formula & space group & theory & result \\
\hline
rock-salt MoN & - & HSE06 & electronic DOS in a window of about ±0.4 eV centered on the Fermi energy 0.666 states/eV per atom; highest Γ-point phonon frequency of the simulation cell 400.4 cm^-1 \\
MgRuCuSn & F-43m, cubic & r2SCAN & electronic DOS in a window of about ±0.2 eV centered on the Fermi energy 0.479 states/eV per atom; average Fermi velocity 6.283 10⁵ m/s; ħω_p (directional average) 5.953 eV; mean ρ0 × λ over crystal directions 9.783 10⁻¹⁶ Ω m² \\